Crystal & Symmetry & Functional & Remark & Mixing energy relative to Mo$_3$B$_4$ and Mo$_3$Ga$_4$ in the Immm structure [meV per atom] \\
\hline
Mo3Ga2B2 & Immm & rev-vdW-DF2 & doubtful: it includes the strain energy of another functional's geometry & 299.5 \\
Ga$_3$Mo$_3$B & #44 & HSE06 & doubtful: it includes the strain energy of another functional's geometry & 283.0 \\